Q: What does evGW@r2SCAN give for Ga substituting for Al in MgAl2O4 (Cmcm) (1 in 20)?
A: The theoretical widest band gap in the vicinity of the Fermi level is 8.678 eV and the theoretical energy gap between occupied and unoccupied states is 8.678 eV.

Task: estimate the B3PW91 result for a neutral Ga vacancy in LiGaI4 (I-4) (48-atom cell) (remark: doubtful).
Answer: theoretical widest band gap in the vicinity of the Fermi level 1.645 eV